Relaxed structures from a DFT study of Mg on Al's site at the Al core of the 30° Shockley partial in AlP (F-43m)

They can include metastable forms and reference structures, such as a clean host or a free molecule. Learned potentials proposed many of the starting structures, and made any amorphous part.

The defect in the dipole's cell (Al287MgP288, charge +3), relaxed in r2SCAN:
576
Lattice="20.7067 -18.9869 0.9243 19.6401 18.9869 -0.847 0 0 15.4947" pbc="T T T"
P 12.066 9.075 -0.361
Al 14.317 9.867 -0.255
Al 27.74 9.873 -0.304
P 16.601 5.919 -0.194
P 23.32 5.915 -0.151
Al 18.838 6.705 -0.159
Al 25.536 6.721 -0.201
P 18.814 9.074 -0.185
P 25.518 9.079 -0.221
Al 21.048 9.861 -0.176
P 14.336 12.247 -0.248
P 21.053 12.23 -0.155
Al 16.586 13.028 -0.171
Al 23.283 13.019 -0.18
P 21.159 2.751 -0.065
Al 16.667 3.554 -0.122
Al 23.373 3.55 -0.079
P 16.649 15.408 -0.101
P 23.31 15.388 -0.115
Al 18.903 16.199 -0.072
Al 14.698 0.402 0.046
P 12.535 -0.445 0.128
P 19.067 -0.401 0.063
P 25.79 -0.416 0.102
Al 21.291 0.386 0.063
Al 27.966 0.445 0.094
P 23.699 -3.567 0.211
Al 19.192 -2.768 0.17
P 30.424 -3.54 0.349
Al 12.558 -2.816 0.27
Al 25.934 -2.795 0.255
P 28.267 -6.747 0.378
Al 10.36 -6.072 0.442
P 10.398 -3.751 0.448
Al 30.501 -5.912 0.457
P 8.104 -6.763 0.566
Al 5.884 -2.796 0.672
Mg 32.799 -2.822 0.738
P 5.928 -0.414 0.804
Al 3.771 0.425 0.902
P 39.775 -0.407 0.989
P 33.079 -0.313 1.025
Al 37.559 0.397 1.029
P 4.087 2.778 1.144
Al 6.365 3.545 1.216
P 6.419 5.917 1.321
Al 33.369 3.669 1.37
P 33.363 6.01 1.434
Al 8.682 6.674 1.501
P 9.252 -0.593 1.606
Al 31.121 0.687 1.56
P 11.03 2.711 1.607
P 31.114 2.974 1.613
Al 28.876 6.777 1.619
P 28.874 9.124 1.621
Al 10.942 9.889 1.553
Al 13.27 3.543 1.726
P 13.215 5.913 1.651
P 26.67 5.944 1.732
Al 15.462 6.702 1.727
P 15.447 9.074 1.693
Al 17.69 9.862 1.748
Al 24.396 9.864 1.723
P 24.396 12.228 1.742
P 17.8 2.757 1.838
Al 26.692 3.588 1.804
P 19.966 5.914 1.788
Al 22.193 6.706 1.783
P 22.17 9.072 1.759
P 17.707 12.237 1.766
Al 19.947 13.025 1.789
Al 22.241 16.203 1.845
P 24.503 2.754 1.866
Al 20.028 3.548 1.859
P 20.004 15.4 1.858
P 15.73 -0.398 2.036
P 22.436 -0.411 2.012
Al 11.359 0.384 1.981
Al 17.951 0.395 1.999
Al 24.646 0.39 2.015
P 18.088 -16.215 2.088
Al 20.333 -15.415 2.061
P 20.392 -13.043 2.15
P 20.328 -3.56 2.115
Al 15.854 -2.765 2.136
Al 22.557 -2.78 2.13
P 29.146 -0.387 2.068
Al 22.638 -12.257 2.165
Al 15.962 -12.209 2.204
P 15.947 -9.852 2.238
P 22.654 -9.883 2.199
Al 18.183 -9.074 2.197
Al 24.9 -9.105 2.246
P 18.153 -6.708 2.186
P 24.89 -6.726 2.226
Al 20.388 -5.929 2.175
P 13.637 -3.567 2.229
P 27.084 -3.558 2.232
Al 13.678 -5.934 2.264
Al 27.136 -5.948 2.293
Al 9.225 -2.896 2.297
Al 29.335 -2.802 2.256
P 29.409 -9.922 2.385
Al 11.47 -9.091 2.371
P 11.456 -6.737 2.404
P 31.669 -6.7 2.421
Al 6.982 -5.978 2.513
Al 33.94 -5.94 2.622
P 7 -3.616 2.56
Al 7.239 0.393 2.615
P 34.043 -3.588 2.753
Al 36.26 -2.808 2.793
P 2.739 -0.408 2.846
P 36.416 -0.41 2.947
Al 0.531 0.403 2.884
Al 34.25 0.487 2.962
P 7.543 2.712 3.138
P 34.414 2.829 3.287
Al 32.252 6.774 3.395
Al 9.826 3.454 3.48
P 9.819 5.848 3.465
P 30.008 6.027 3.545
P 12.066 9.071 3.511
Al 29.965 3.697 3.566
Al 12.063 6.682 3.566
Al 14.321 9.846 3.625
Al 27.747 9.893 3.569
P 14.347 12.22 3.636
P 14.408 2.751 3.702
P 27.818 2.792 3.747
P 16.595 5.911 3.679
P 23.325 5.919 3.722
Al 18.834 6.702 3.715
Al 25.54 6.728 3.672
P 18.816 9.073 3.688
P 25.525 9.089 3.652
Al 21.051 9.864 3.697
P 21.066 12.237 3.717
Al 16.593 13.017 3.706
Al 23.3 13.032 3.693
P 21.165 2.754 3.807
Al 16.655 3.541 3.755
Al 23.377 3.555 3.793
P 16.677 15.396 3.791
P 23.358 15.408 3.756
Al 18.916 16.195 3.813
P 19.099 -0.405 3.933
Al 14.542 0.393 3.938
Al 21.311 0.39 3.934
P 21.431 -16.212 3.992
Al 17.018 -15.385 4.043
Al 23.684 -15.417 4.011
Al 19.204 -2.771 4.044
P 12.282 -0.408 4.047
P 25.784 -0.414 3.976
Al 27.96 0.445 3.958
P 17.051 -13.021 4.127
P 23.751 -13.046 4.104
Al 19.292 -12.236 4.095
P 19.294 -9.868 4.131
Al 21.535 -9.088 4.132
P 21.513 -6.717 4.12
Al 17.036 -5.926 4.126
Al 23.753 -5.942 4.149
P 16.982 -3.561 4.069
P 23.694 -3.566 4.089
Al 12.493 -2.771 4.149
Al 25.927 -2.792 4.135
Al 26.003 -12.266 4.172
P 26.032 -9.887 4.194
Al 14.834 -9.076 4.188
P 14.808 -6.717 4.184
P 12.603 -9.87 4.274
Al 28.284 -9.11 4.297
P 28.293 -6.715 4.252
Al 10.306 -5.908 4.324
Al 30.542 -5.908 4.333
P 10.259 -3.507 4.335
P 30.565 -3.491 4.252
P 8.097 -6.734 4.44
Al 5.959 -2.793 4.541
Al 32.868 -2.819 4.604
P 6.219 -0.417 4.632
Al 3.953 0.392 4.75
P 33.075 -0.399 4.862
P 39.742 -0.41 4.869
Al 37.543 0.407 4.899
P 4.117 2.761 5.009
Al 6.384 3.535 5.072
Al 33.371 3.675 5.25
P 6.428 5.912 5.183
P 33.361 6.013 5.319
Al 31.117 0.643 5.421
Al 8.686 6.675 5.367
Al 10.944 9.879 5.426
P 10.986 2.681 5.507
P 31.129 2.935 5.477
P 13.204 5.894 5.528
Al 28.872 6.78 5.493
P 28.872 9.126 5.493
Al 13.247 3.517 5.609
P 26.668 5.945 5.606
Al 15.456 6.685 5.604
P 15.449 9.059 5.571
P 22.17 9.07 5.631
Al 17.692 9.853 5.622
Al 24.396 9.861 5.596
P 17.713 12.229 5.641
P 24.393 12.223 5.62
P 17.804 2.756 5.707
P 24.5 2.756 5.741
Al 20.031 3.548 5.729
Al 26.688 3.588 5.678
P 19.967 5.913 5.659
Al 22.194 6.705 5.655
Al 19.954 13.023 5.661
P 20.018 15.398 5.733
Al 22.252 16.207 5.709
P 15.744 -0.405 5.847
Al 17.959 0.393 5.841
Al 20.332 -15.409 5.937
P 22.433 -0.41 5.893
P 29.135 -0.395 5.941
Al 24.643 0.393 5.891
P 18.087 -16.21 5.963
P 20.391 -13.039 6.024
Al 22.636 -12.248 6.039
P 20.326 -3.56 5.996
Al 15.853 -2.77 5.992
Al 22.555 -2.779 6.007
Al 15.962 -12.211 6.081
P 15.946 -9.853 6.119
P 22.656 -9.876 6.072
Al 18.183 -9.074 6.074
Al 24.904 -9.1 6.121
P 18.153 -6.708 6.066
P 24.897 -6.721 6.098
Al 13.681 -5.94 6.12
Al 20.388 -5.929 6.052
P 13.637 -3.576 6.06
P 27.112 -3.557 6.092
Al 29.363 -2.794 6.142
Al 11.239 0.373 6.066
Al 11.469 -9.096 6.21
P 11.458 -6.744 6.207
Al 27.143 -5.946 6.168
P 29.41 -9.92 6.255
P 31.668 -6.709 6.303
Al 6.978 -5.988 6.401
Al 9.199 -2.89 6.399
Al 33.932 -5.959 6.477
P 6.98 -3.63 6.473
P 33.978 -3.565 6.564
Al 36.256 -2.799 6.642
P 2.761 -0.4 6.654
Al 0.544 0.404 6.721
Al 7.118 0.415 6.704
P 36.416 -0.412 6.822
Al 34.244 0.451 6.841
P 7.505 2.749 7.033
P 9.207 -0.584 7.08
P 34.408 2.8 7.152
P 9.812 5.863 7.34
Al 32.244 6.796 7.272
Al 9.803 3.474 7.367
Al 29.973 3.685 7.432
P 30.01 6.019 7.413
Al 12.062 6.684 7.44
P 12.067 9.073 7.386
Al 27.739 9.874 7.446
Al 25.535 6.721 7.547
P 25.517 9.079 7.527
Al 14.32 9.853 7.491
P 14.344 12.238 7.498
P 14.432 2.754 7.572
P 27.821 2.793 7.618
Al 16.668 3.549 7.625
P 16.604 5.913 7.553
P 23.319 5.916 7.596
Al 18.84 6.701 7.589
P 18.818 9.069 7.563
Al 21.051 9.858 7.571
P 21.059 12.227 7.592
Al 16.598 13.018 7.576
Al 23.288 13.018 7.567
P 16.659 15.4 7.649
P 23.317 15.387 7.633
P 21.157 2.752 7.682
Al 23.371 3.552 7.669
Al 18.916 16.2 7.678
P 19.065 -0.4 7.81
P 25.786 -0.417 7.847
Al 14.698 0.402 7.793
Al 21.288 0.387 7.809
Al 27.958 0.446 7.837
P 21.438 -16.213 7.859
Al 17.013 -15.395 7.917
Al 23.693 -15.418 7.873
P 16.961 -3.553 7.943
Al 19.188 -2.768 7.917
P 12.535 -0.445 7.876
P 17.049 -13.03 8.002
P 23.754 -13.047 7.969
Al 26.009 -12.276 8.041
Al 19.29 -12.241 7.97
P 19.295 -9.872 8.005
Al 21.536 -9.09 8.007
P 21.517 -6.718 7.993
Al 17.025 -5.921 8
Al 23.757 -5.942 8.022
P 23.707 -3.566 7.957
Al 12.558 -2.817 8.018
Al 25.944 -2.793 8.001
P 26.033 -9.894 8.066
P 12.584 -9.839 8.15
Al 14.824 -9.068 8.062
P 14.792 -6.706 8.061
P 28.291 -6.72 8.128
P 30.552 -3.5 8.138
Al 28.285 -9.116 8.172
Al 10.36 -6.072 8.19
Al 30.539 -5.919 8.217
P 10.398 -3.751 8.195
P 8.104 -6.763 8.315
Al 5.889 -2.796 8.42
Al 32.835 -2.808 8.476
P 5.93 -0.414 8.552
Al 3.773 0.426 8.65
P 33.06 -0.401 8.738
P 39.776 -0.405 8.736
Al 37.562 0.402 8.776
P 4.088 2.779 8.891
Al 6.366 3.546 8.963
Al 33.369 3.664 9.116
P 6.419 5.917 9.069
P 33.361 6.004 9.181
Al 8.682 6.672 9.248
Al 31.103 0.644 9.302
Al 10.943 9.874 9.304
P 9.252 -0.593 9.355
P 11.03 2.71 9.354
P 31.126 2.933 9.353
P 13.216 5.911 9.398
Al 28.875 6.772 9.367
P 15.453 9.064 9.435
P 28.873 9.12 9.37
Al 13.27 3.541 9.473
P 19.966 5.913 9.537
P 26.669 5.943 9.48
Al 15.465 6.693 9.473
Al 22.193 6.705 9.532
P 22.17 9.071 9.508
Al 17.694 9.857 9.494
Al 24.397 9.864 9.472
P 17.713 12.231 9.512
P 24.397 12.228 9.491
Al 19.953 13.022 9.535
P 17.799 2.756 9.587
P 24.501 2.755 9.612
Al 20.028 3.547 9.607
Al 26.691 3.587 9.552
P 20.013 15.397 9.602
Al 22.248 16.203 9.592
Al 11.359 0.383 9.729
Al 17.951 0.394 9.747
P 18.089 -16.215 9.836
Al 20.336 -15.414 9.809
P 15.729 -0.398 9.784
P 22.433 -0.411 9.757
P 29.126 -0.398 9.817
Al 24.641 0.392 9.76
P 20.392 -13.043 9.897
Al 22.639 -12.257 9.912
P 22.656 -9.883 9.945
Al 18.182 -9.076 9.944
P 18.152 -6.711 9.933
Al 20.386 -5.93 9.921
P 20.324 -3.561 9.859
Al 15.853 -2.765 9.884
Al 22.552 -2.781 9.87
Al 15.96 -12.214 9.951
P 15.945 -9.856 9.985
Al 24.903 -9.104 9.993
P 24.895 -6.725 9.972
Al 13.678 -5.934 10.011
Al 27.14 -5.949 10.045
P 13.636 -3.567 9.977
P 27.106 -3.56 9.966
Al 9.226 -2.895 10.046
Al 29.357 -2.798 10.034
P 29.407 -9.923 10.133
Al 11.468 -9.09 10.118
P 11.455 -6.737 10.151
P 31.666 -6.714 10.181
Al 6.982 -5.977 10.261
P 7.002 -3.616 10.31
Al 33.93 -5.963 10.352
P 33.972 -3.569 10.401
Al 7.239 0.393 10.363
Al 36.251 -2.802 10.514
P 2.738 -0.408 10.593
Al 0.53 0.403 10.633
P 36.413 -0.414 10.69
Al 34.241 0.451 10.725
P 7.543 2.712 10.886
P 34.405 2.802 11.024
Al 32.25 6.772 11.142
Al 9.826 3.453 11.227
P 9.818 5.846 11.212
Al 29.973 3.677 11.314
P 30.011 6.01 11.287
Al 12.063 6.678 11.314
P 12.065 9.066 11.261
Al 27.747 9.893 11.316
P 14.408 2.751 11.45
P 16.595 5.911 11.429
Al 25.54 6.727 11.42
P 18.815 9.073 11.437
P 25.525 9.088 11.4
Al 14.321 9.842 11.359
Al 21.051 9.864 11.446
P 14.347 12.214 11.36
Al 16.591 13.016 11.446
Al 23.299 13.031 11.441
P 27.819 2.789 11.492
Al 16.655 3.542 11.504
Al 23.377 3.554 11.542
P 23.325 5.919 11.47
Al 18.834 6.701 11.464
P 21.066 12.237 11.466
P 16.667 15.396 11.511
P 23.358 15.407 11.505
Al 18.909 16.194 11.545
P 21.165 2.753 11.555
P 21.431 -16.213 11.739
P 19.099 -0.405 11.681
P 25.777 -0.417 11.719
Al 14.542 0.393 11.687
Al 21.311 0.389 11.682
Al 27.952 0.443 11.717
Al 17.011 -15.396 11.79
Al 23.684 -15.418 11.759
Al 19.288 -12.242 11.842
P 16.982 -3.561 11.816
P 23.686 -3.57 11.823
Al 19.204 -2.772 11.791
P 12.282 -0.408 11.795
P 17.046 -13.03 11.875
P 23.75 -13.047 11.851
Al 26.002 -12.268 11.92
P 19.291 -9.873 11.877
P 26.03 -9.89 11.942
Al 14.833 -9.078 11.934
Al 21.532 -9.092 11.879
P 14.808 -6.718 11.931
P 21.51 -6.72 11.865
Al 17.036 -5.927 11.873
Al 23.75 -5.946 11.894
Al 12.494 -2.771 11.897
Al 25.916 -2.795 11.864
P 12.602 -9.872 12.02
Al 28.282 -9.114 12.048
P 28.289 -6.72 12.003
P 30.552 -3.499 12.015
Al 10.306 -5.908 12.072
Al 30.538 -5.916 12.097
P 10.259 -3.506 12.084
P 8.097 -6.734 12.188
Al 5.959 -2.793 12.29
Al 32.855 -2.827 12.35
P 6.218 -0.417 12.379
Al 3.952 0.391 12.497
P 33.07 -0.409 12.622
P 39.737 -0.412 12.613
Al 37.535 0.403 12.659
P 4.116 2.759 12.756
Al 6.383 3.533 12.82
P 6.426 5.908 12.931
Al 33.368 3.67 12.992
P 33.359 6.009 13.061
Al 8.684 6.671 13.114
Al 31.11 0.629 13.184
P 31.129 2.924 13.233
Al 28.874 6.777 13.235
P 28.873 9.124 13.236
Al 10.941 9.88 13.176
P 10.986 2.681 13.255
P 13.204 5.894 13.277
P 15.443 9.067 13.316
Al 24.395 9.861 13.344
Al 13.246 3.518 13.358
Al 26.69 3.587 13.426
P 19.967 5.914 13.408
P 26.669 5.944 13.353
Al 15.454 6.692 13.35
Al 22.194 6.705 13.404
P 22.169 9.07 13.38
Al 17.687 9.859 13.368
P 17.706 12.235 13.387
P 24.392 12.223 13.368
Al 19.947 13.025 13.407
P 17.804 2.757 13.456
P 24.501 2.753 13.488
Al 20.031 3.548 13.478
P 20.006 15.4 13.473
Al 22.243 16.207 13.454
P 15.745 -0.405 13.595
P 22.434 -0.411 13.64
Al 17.96 0.394 13.589
Al 24.644 0.39 13.641
P 18.084 -16.214 13.709
Al 20.329 -15.412 13.684
P 20.327 -3.561 13.741
Al 15.854 -2.77 13.74
P 29.122 -0.406 13.685
P 20.388 -13.042 13.771
Al 22.632 -12.252 13.786
Al 15.96 -12.212 13.828
P 22.651 -9.881 13.818
Al 18.182 -9.075 13.821
P 18.152 -6.709 13.813
P 24.884 -6.73 13.844
Al 20.387 -5.931 13.799
P 13.638 -3.576 13.808
P 27.061 -3.568 13.819
Al 22.556 -2.781 13.751
Al 11.239 0.374 13.814
P 15.945 -9.854 13.865
Al 24.897 -9.107 13.868
Al 27.128 -5.956 13.917
Al 13.682 -5.94 13.867
Al 29.303 -2.819 13.895
P 29.407 -9.926 14.004
Al 11.469 -9.096 13.956
P 11.458 -6.744 13.954
P 31.667 -6.715 14.055
Al 6.977 -5.988 14.148
Al 9.198 -2.89 14.147
Al 33.938 -5.955 14.203
P 6.978 -3.63 14.222
P 34.015 -3.608 14.215
Al 36.237 -2.816 14.369
P 2.757 -0.401 14.401
Al 0.54 0.4 14.468
Al 7.117 0.415 14.451
P 36.407 -0.421 14.572
Al 34.243 0.471 14.619
P 9.207 -0.583 14.826
P 7.504 2.749 14.781
P 34.416 2.822 14.893
Al 32.246 6.796 15.018
Al 9.802 3.474 15.115
P 9.811 5.863 15.088
Al 29.97 3.695 15.18
P 30.009 6.027 15.157
Al 12.061 6.687 15.188
P 14.432 2.755 15.32
P 27.821 2.793 15.365
P 21.434 -16.216 15.606
Al 23.688 -15.423 15.62
Al 17.017 -15.387 15.663
P 23.749 -13.053 15.716
P 17.052 -13.023 15.749
Al 19.291 -12.238 15.718
P 21.515 -6.719 15.741
Al 17.027 -5.92 15.748
P 16.965 -3.553 15.691
Al 26.003 -12.284 15.788
P 19.295 -9.87 15.752
P 26.023 -9.906 15.813
Al 14.825 -9.067 15.809
Al 21.535 -9.09 15.755
P 14.794 -6.705 15.808
Al 23.754 -5.943 15.77
P 12.586 -9.839 15.896
Al 28.271 -9.13 15.92
